[DD-RSH-CAM] ordered GeSe₀.₂₅S₀.₇₅ (P1̄), Cl_S, ordered compound, not a random alloy, Wyckoff site 2i, 3 × Ge at d_avg = 2.44 Å: closest chlorine–germanium distance, charge state +1 = 2.53 Å, displacement of Cl from the lattice site in charge state +1 = 0.10 Å, closest chlorine–germanium distance, charge state -1 = 2.43 Å, displacement of Cl from the lattice site in charge state -1 = 0.46 Å